First-principles data

1. GaP (space group F-43m, cubic), P PKA, coordination 4 Ga, 144-atom box, 0 K, recoil angle ≈3° to [100] and 52° to a PKA-to-neighbor bond vector, impact parameter b = 1.8 Å for Ga 4.2 Å ahead: r2SCAN molecular dynamics greatest kinetic energy of any other atom (after a recoil of 6.91 eV) 0.8 eV, greatest kinetic energy of any other atom (after a recoil of 9.95 eV) 1.9 eV, greatest kinetic energy of any other atom (after a recoil of 11.9 eV) 2.4 eV, greatest kinetic energy of any other atom (after a recoil of 13.1 eV) 0.8 eV, greatest kinetic energy of any other atom (after a recoil of 14.3 eV) 0.8 eV
2. Ru (space group P63/mmc), cleavage through a sheet of Cu on Ru sites in the (0001) plane, 15.79 Cu per nm² or 1 per primitive cell of the plane, neutral cell, cut between atomic planes 2.13 Å apart: DFT (r2SCAN) (remark: not checked against measurements) relaxed work of separation (both faces together) 3.85 J/m²
3. t-phase ZrO2 (P42/nmc) with 18.8% Pr (cation-site basis) and 4.69% compensating O vacancies (O-site basis), zero stress, one Zr26Pr6O61 special quasirandom structure (SQS): DFT (LDA) (remark: not checked against measurements; the tetragonal cell is distorted, and is tetragonal only on average; nearer to cubic than to tetragonal) shortest edge of the pseudocubic cell 5.130 Å, middle edge of the pseudocubic cell 5.137 Å, longest edge of the pseudocubic cell 5.142 Å
4. amorphous In2O3, In atom (neighbours O at 2.09, 2.19, 2.21, 2.22 and 2.29 Å; H at 1.87 Å; nearest metal In at 3.02 Å; 1.87 Å from the defect) at an O vacancy with one H 2.6 Å away (charge -1; as H on metal; the missing O was bonded to 4 In; the metals nearest to the vacant site are In at 1.8 Å, In at 2.1 Å, In at 2.3 Å, In at 3.0 Å and In at 3.9 Å): r2SCAN ΔSCF (remark: not checked against measurements; a learned potential made the glass; it may ionize in a larger cell; metals trap two of the electrons, and in HSE06 such forms are almost never as stable as charge +1; without the cell's charged background, about 0.2 eV higher per unit of positive charge) core-level In 3d binding-energy shift (relative to its element's mean in the defect-free film) -0.25 eV
5. a-SiO2 surface, F surface density 4.1 nm⁻², ligand transfer F* + HBr → Br* + HF, which hands Br to a top Si atom (originally bonded to 3 O and 1 F), surface area of 1.45 nm² per cell: transition-state theory on HSE06-D3(BJ)//r2SCAN+rVV10 (remark: r2SCAN+rVV10 missed its lab check on barriers; one patch of a glass that a learned potential made; the surface is metastable, as it has a lower form) log10 of the rate of crossing the barrier in s⁻¹ (from the gas at 1 Torr, per free site, 150 °C) -16.5, log10 of the rate of crossing the barrier in s⁻¹ (from the gas at 1 Torr, per free site, 250 °C) -12.9, log10 of the rate of crossing the barrier in s⁻¹ (from the gas at 1 Torr, per free site, 350 °C) -10.4, log10 of the rate constant of crossing the barrier in s⁻¹ (from the adsorbed state, 150 °C) -11.5, log10 of the rate constant of crossing the barrier in s⁻¹ (from the adsorbed state, 250 °C) -7.2, log10 of the rate constant of crossing the barrier in s⁻¹ (from the adsorbed state, 350 °C) -4.2
6. β-Si3N4(0001) with NH2 and NH coverages of 6.0 and 6.0 nm⁻², band of the Si-N stretch of NH2 bonded to Hf and Si (one mode per cell) at the reacting site before the step N-Hf(NH2)(NEtMe)2* + NH3 → N-Hf(NH2)2(NEtMe)* + HNEtMe (earlier: Hf(NEtMe)4 binds at N-H and loses NEtMe as HNEtMe, then NH3 replaces the grafted group's NEtMe with NH2, releasing HNEtMe), in-plane cell area of 1.5 nm²: rev-vdW-DF2 (remark: such values missed their lab check in r2SCAN+rVV10) harmonic wavenumber 771 cm-1
7. Ni solute at the CSL-matched Mo(110)‖Ru(0001) interface, one solute per 1.05 nm² of interface, lattice-matched at 15:16 surface cells with a 24.7° twist, mismatch strain of 3% and 0.9% taken up by Ru: RPBE (remark: the same calculation in r2SCAN missed its lab check; an idealized interface, with no sites tried inside the Ru) Rice-Wang change in the work of separation per solute atom (negative if embrittling) (solute on the Ru fracture surface) 0.45 eV
8. Ru(0001)/w-AlN(0001)/Ru(0001) junction in short circuit, 8 cation planes thick, hcp Ru strained to fit the film, abrupt single-domain model, with 1/3 N removed for each outermost cation at its top interface, polarized away from the top interface, planes counted from the interface that the polarization points away from: r2SCAN+rVV10 (remark: not checked against measurements) mean cation Bader charge in cation plane 7 2.39 e, mean cation Bader charge in cation plane 8 2.27 e
9. elementary step RhF6* → RhF5* + F* on RhAl(110) (Al/Rh termination, C2H5 precoverage 4.0 nm⁻²), in-plane cell area 1.01 nm²: harmonic transition-state theory on RPBE//rev-vdW-DF2 (remark: the layer rearranges into a higher form than its reference, and a lower one may exist; any barrier to entering the layer is left out; may be too fast, as any rise to the separated fragments isn't counted) log10 of the reaction probability per collision from the gas (300 °C, if the layer doesn't block it) 0.0
10. the aqueous cleavage of the Y-O bond of YF2(H2O)-OY(OH)2(H2O) (a cluster model of Y2O3) by H2O2 (keeping its O-O bond), 3 further explicit waters, etchant at 1 mol/L, a path on which the metal first binds the new group: PBE0-D3(BJ)/SMD//B3LYP-D4 (remark: this method missed its lab check; in ωB97M-V/SMD it lies below a neighboring minimum, so is no barrier from that side; includes the metal's uptake of water; the metal may hold too few waters; forms with a further bridge, which can be much lower, were left out) Gibbs energy of the second transition state relative to the separated reactants (H transfer, 25 °C) -65.8 kJ/mol, Gibbs energy of the third transition state relative to the separated reactants (H transfer, 25 °C) -75.0 kJ/mol
11. amorphous InGaO_x (In/Ga = 2/1), O atom (bonded to 3 In and 1 Ga; 3.72 Å from the defect) at interstitial H (charge +1; as a hydroxyl; nearest metals In at 2.5 Å, In at 2.7 Å, Ga at 2.7 Å, In at 2.7 Å and In at 2.9 Å): LAK on r2SCAN geometries (remark: such values missed their lab check; a learned potential made the glass) quadrupole coupling C_Q of ¹⁷O -2.55 MHz
12. amorphous 10:1:1 indium-gallium-zinc oxide, In atom (bonded to 5 O; 3.18 Å from the defect) at interstitial H (charge -1; as a hydroxyl; nearest metals In at 2.5 Å, In at 2.7 Å, In at 2.8 Å, Ga at 2.8 Å and Ga at 2.9 Å): LAK on r2SCAN geometries (remark: such values missed their lab check, which had only other elements; a learned potential made the glass; it may ionize in a larger cell; metals trap two of the electrons, and in HSE06 such forms are almost never as stable as charge +1) quadrupole coupling C_Q of ¹¹⁵In -216 MHz
13. N on Si's site with added H near the interface of Si3N4 on Si(001), 2.1 Å into the Si from interface 1: TASK (remark: one site in one model; one charge is only metastable; includes a wider rearrangement of the stack; its depth differs with its charge; the same calculation in HSE06 missed its lab check) transition level above valence band of Si (0/-1) 1.58 eV, transition level above valence band of Si (-1/-2) 1.41 eV
14. first transition state in the aqueous cleavage of the Si-N bond of Si(CH3)(OH)2-NHSiH3 (a cluster model of SiCN) by two HF, 3 further explicit waters, etchant at 1 mol/L, its parts already together, associative path; at this point: Si-F forms: B3LYP-D4/C-PCM Si-N distance (bond to the leaving group) 1.875 Å, magnitude of the imaginary frequency 126 cm-1, Si-F distance (forming bond) 2.397 Å, angle between the forming bond and the bond to the leaving group 171 degrees
15. monoclinic HfO2(010) sandwiched between TiN(001) electrodes, O atom (bonded to 1 Si at 1.68 Å, 2 Hf at 2.18 to 2.26 Å and 1 Ti at 2.34 Å; bonded to the added Si; 2.3 Å into the monoclinic HfO2(010) from the electrode's outer plane) at Si on Hf's site (3.1 Å into the monoclinic HfO2(010) from the electrode's outer plane) in a stack: PBEsol ΔSCF on r2SCAN geometries (remark: atoms' shifts narrowly missed their lab check; one small model of the interface; the stack has a lower, rebuilt form; includes a wider rearrangement of the stack) core-level O 1s binding-energy shift (relative to the same atom without the defect) 1.15 eV, initial-state part of the O 1s shift (relative to the same atom without the defect) 0.61 eV, final-state (screening) part of the O 1s shift (relative to the same atom without the defect) 0.54 eV
16. slab model of the orthorhombic Pca21 ZrO2 (010) surface (free-standing, 6 cation layers), c-polar, 2×1, unterminated surfaces, Si for Zr at 1 per 54 Å² cell, dopants sited in the second cation layer: r2SCAN+rVV10 (remark: not checked against measurements; the k-mesh can miss a band edge) ionisation energy (face near the dopants) 7.69 eV, ionisation energy (far face) 8.00 eV, electron affinity (face near the dopants) 3.72 eV, electron affinity (far face) 4.02 eV, theoretical band gap (counting any surface states) 3.98 eV
17. bare AlN(10-10), ordered monolayer of the alcohol C18H38O (R-OH → RO* + H*, R = octadecyl, H* on a surface anion), 3.24 molecules per nm², 1 per cell: BEEF-vdW on rev-vdW-DF2 geometries (remark: not checked against measurements) reaction energy per molecule (from the uncoated surface and the gas, negative if favourable) -4.18 eV
18. otherwise clean GaN(11-20) surface, reaction H2O(g) + C2H5* → OH* + C2H6(g) (exchange with a surface group; the molecule's H atom bonds to the surface group's C atom, and the rest of the molecule stays on the surface) at a surface Ga atom, next to an H-covered N atom, in-plane cell area 1.14 nm²: ωB97M-V//r2SCAN+rVV10 (remark: not checked against measurements) activation barrier (from the adsorbed state) 1.52 eV, transition-state energy (relative to the separated reactants) 0.03 eV, reverse barrier (from the adsorbed products) 0.68 eV
19. exchange reaction Rh(CH3)F5(g) + Al(CH3)3(g) → Rh(CH3)2F4(g) + Al(CH3)2F(g): PW6B95-D3(BJ)//ωB97X-D3(BJ) (remark: not checked against measurements; a species has a lower, rearranged form; a far lower saddle may exist; a species is a high-lying quartet, not what would really form) transition-state enthalpy at 298 K (relative to the separated reactants, quartet path, step 2 of 2) -380.5 kJ/mol
20. zinc-blende Si0.5Ge0.5 (space group F-43m, cubic), Fe_Si, an ordered alloy, charge -1, spin 5/2, about Td symmetry, nucleus: Ge with 3 Si at 2.39 Å and 1 Fe at 2.43 Å, 2.43 Å from the atom with the most spin, mean of 4 alike: r2SCAN on HSE06 geometries (remark: the ground state is unsure) net spin on the atom (in its Voronoi cell) 0.107 electrons
21. (Ca, Zr) co-substituted perovskite SrTiO3 (4 Ca on Sr sites and 4 Zr on Ti sites per 8 formula units), one quasi-random realization, no residual stress: DFT (LDA) (remark: not checked against measurements; the perovskite cell's tilts and polarity may come from its cation order) energy relative to 0.5 perovskite SrTiO3 + 0.5 perovskite CaZrO3 157.6 meV per formula unit
22. OsSi (space group Pm-3m, cubic), freestanding (110) thin film (t = 1.46 nm), 7 atomic layers thick, [1-10] transport direction, T = 300 K: RPBE on rescaled r2SCAN geometries (remark: not checked against measurements) ballistic conductance per width 8.09 G₀/nm, ballistic conductance per cross-sectional area 0.426 ×10¹⁵ S/m², ratio to the bulk's ballistic conductance per area 0.887, ratio to the bulk's conductivity (at the same constant relaxation time) 0.460
23. RuCp2 adsorbed on fluorinated bixbyite Y2O3(111), with 9.3 F per nm², associative (non-dissociative) adsorption at 0.52 nm⁻²: HSE06-D3//r2SCAN+rVV10 (remark: not checked against measurements; one of several forms of this termination) adsorption energy (negative if bound) -0.71 eV
24. hydroxylated wurtzite ZnO(0001) surface with 5.6 OH per nm² in bridge sites, C atom (in C2H3O2; bonded to 3 H and C) of the adsorbed product of the step OH* + AcOH → OAc* + H2O, areal coverage of 0.92 per square nanometer: PBEsol ΔSCF on r2SCAN+rVV10 geometries (remark: not checked against measurements; the slab has an unscreened polarization field; the product may have lower forms) core-level C 1s binding-energy shift (relative to C bonded to 3 H and C in gaseous AcOH) -2.80 eV
25. a Ge dangling bond (backed by two Si and one Ge) with added OH near the interface of SiO2 on relaxed Si0.5Ge0.5(001), 0.9 Å into the Si0.5Ge0.5 from interface 1: hybrid DFT (HSE06) (remark: one site in one model; the passivant also bonds to other atoms; its rebonding leaves an atom further out short of a bond; this method missed its lab check) isotropic Ge-73 hyperfine coupling of the atom with the most spin (charge state +1) -92.8 MHz
26. amorphous InGaO_x (In/Ga = 1/5), O atom (bonded to 2 In and 2 Ga; 3.54 Å from the defect) at an O vacancy (charge 0; the missing O was bonded to 1 In and 2 Ga; nearest metals Ga at 1.4 Å, In at 1.7 Å, Ga at 2.6 Å, Ga at 3.5 Å and Ga at 3.5 Å): DFT (r2SCAN) (remark: not checked against measurements; a learned potential made the glass; includes a lasting rearrangement of the glass; with the core hole its sign may differ) initial-state O 1s binding-energy shift (relative to its element's mean in the defect-free film) -0.37 eV, initial-state O 1s binding-energy shift (relative to the same atom without the defect) -0.24 eV
27. silicon nitride wet-etch step in which aqueous H3O⁺ breaks the Si-N bond of the model cluster SiF3-NHSiF3 by acid hydrolysis, associative pathway, 3 additional explicit waters, etchant concentration 1 mol/L: LC-ωPBE-D3(BJ)/SMD//B3LYP-D4 (remark: this method missed its lab check; probably too high, as the hydronium must stay beside the bond) Gibbs energy of the fourth transition state relative to the separated reactants (Si-N breaks, 25 °C) 35.2 kJ/mol, Gibbs energy of the product complex relative to the separated reactants (25 °C) 16.4 kJ/mol
28. single Mn atom adsorbed on the Cu(110) surface at a biaxial tensile strain of 3%: transition-state theory on PBEsol with r2SCAN+rVV10's prefactor (remark: not checked against measurements; the adatom is metastable, as it's lower once it enters or rearranges the surface) rate per path of hopping in the easiest direction (25 °C) 8.9e+09 s⁻¹, rate per path of hopping in the easiest direction (100 °C) 2.6e+10 s⁻¹, rate per path of hopping in the easiest direction (250 °C) 8.7e+10 s⁻¹
29. elementary step SiH2Cl2* → SiH2Cl* + Cl* on NiSi(111) (Ni/Si termination, CH2CHCH2 precoverage 1.7 nm⁻²), in-plane cell area 1.16 nm²: r2SCAN+rVV10//rev-vdW-DF2 (remark: the same calculation in rev-vdW-DF2 missed its lab check on clean surfaces' barriers; the saddle is mainly another motion than the bond's breaking) activation barrier from the adsorbed reactant 0.00 eV, reverse activation barrier from the separately adsorbed products 1.58 eV
30. amorphous 5:1:6 indium-gallium-zinc oxide, Zn atom (bonded to 4 O; 3.80 Å from the defect) at interstitial H (charge -1; as a hydroxyl; nearest metals Zn at 2.3 Å, Zn at 2.4 Å, Zn at 2.5 Å, In at 2.9 Å and Zn at 2.9 Å): LAK on r2SCAN geometries (remark: such values missed their lab check; a learned potential made the glass; it may ionize in a larger cell; metals trap two of the electrons, and in HSE06 such forms are almost never as stable as charge +1; includes a lasting rearrangement of the glass) quadrupole coupling C_Q of ⁶⁷Zn 15.6 MHz
31. SiH3CH3_ad on the mixed Co–Si termination of CoSi(100) already covered by Si adatoms at an areal density of 13.7 nm⁻², in-plane cell area 1.17 nm²: RPBE//rev-vdW-DF2 (remark: the same calculation in rev-vdW-DF2 missed its lab check on clean surfaces; it may split as it lands; it binds differently on the clean surface) change in adsorption energy from the clean surface (positive if weaker) 0.71 eV
32. ZrBr3 on Al-terminated ZrAl3(110) with the ZrAl₃-type (D0₂₃) structure: detailed balance with unit sticking on optB88-vdW//rev-vdW-DF2 (remark: the same calculation in rev-vdW-DF2 missed its lab check on binding energies) log10 of the desorption rate constant in s⁻¹ (200 °C) -13.7, log10 of the desorption rate constant in s⁻¹ (300 °C) -8.3, log10 of the desorption rate constant in s⁻¹ (400 °C) -4.5